Simulation summary

With r²SCAN+U, we obtain for TlCrF4 in No. 15 a CBM effective mass of 1.70 m_e.
With r²SCAN+rVV10, we obtain for C10H17NO3 in No. 4 an average QTAIM charge of C of 0.41 e, an average QTAIM charge of H of 0.04 e, an average QTAIM charge of O of -1.16 e and an average QTAIM charge of N of -1.24 e.
With r2SCAN, we obtain for NbMnPt2 in No. 123 an on-site magnetic moment m_Nb of -0.97 Bohr magnetons and an on-site magnetic moment m_Mn of 3.32 Bohr magnetons.
Calculations on LiSbS2 in C2/c with r2SCAN yield an electron mass 3° off the a-axis of 0.14 m_e, an electron effective mass along b of 0.30 m_e and an electron effective mass at 3° from the normal to the ab plane of 2.4 m_e.
Calculations on CeNiZn in P-62m with r2SCAN yield a cell volume per atom of 18.0 A^3/atom.
With r2SCAN, we obtain for K2Li2PaS4 in No. 12 a largest spin magnetic moment in an atom-centered sphere of 0.93 Bohr magnetons.
Calculations on CaGa2Bi2 in No. 166 with r²SCAN+rVV10 yield a minimum Ga–Ga interatomic distance of 2.43 angstrom, a shortest Ga–Bi bond length of 2.78 angstrom and a shortest Ca–Bi bond length of 3.27 angstrom.
With r2SCAN, we obtain for TiRuZn4 in No. 216 an average QTAIM charge of Ti of 1.43 e, an average QTAIM charge of Ru of -0.81 e and an average QTAIM charge of Zn of -0.15 e.
With r2SCAN, we obtain for NbVCo2 in No. 123 a reflectance at 450 nm of 56 %, a reflectance at 550 nm of 55 %, a reflectance at 633 nm of 52 % and a reflectance at 650 nm of 52 %.
Calculations on Y4PdPt3 in No. 6 with r2SCAN yield an average QTAIM charge of Y of 1.72 e, an average QTAIM charge of Pd of -1.43 e and an average QTAIM charge of Pt of -1.81 e.
Calculations on NdPdP in P63/mmc with r2SCAN yield a main component Vzz of the EFG tensor at P of -2.90 ×10²¹ V/m² and a ηQ(P) of 0.00.
With r2SCAN, we obtain for Sr2ZnAsN in No. 11 a ΔE(VB1–VB2) of 0.56 eV.
With r2SCAN, we obtain for Ag2Au in No. 71 (remark: metallic, and in good metals electrons carry most of the heat) a carrier thermal conductivity at 300 K according to the Wiedemann–Franz law of 270 W/mK, a Pugh's ratio B/G of 4.00, a P-wave velocity VP of 3.48 km s⁻¹, a transverse elastic wave velocity vt of 1.50 km s⁻¹, a vm of 1.70 km s⁻¹, a characteristic Debye temperature Θ of 196 K and a minimum lattice thermal conductivity κ_min of 0.54 W/mK.
Calculations on Th7Ni3 in No. 186 with r2SCAN yield a real dielectric function ε1(633 nm) of -19 and an imaginary dielectric function ε2(633 nm) of 28.
With r2SCAN, we obtain for Zr2FePdBi2 in No. 122 an in-plane (ab) hole effective mass of 1.3 m_e and a hole effective mass along the c axis of 9.2 m_e.
With r²SCAN+rVV10, we obtain for RbKCaCl4 in No. 107 an average volume of rubidium atoms by Bader partitioning of 29.8 Å³, an average volume of potassium atoms by Bader partitioning of 24.1 Å³, an average volume of calcium atoms by Bader partitioning of 12.2 Å³ and an average volume of chlorine atoms by Bader partitioning of 36.8 Å³.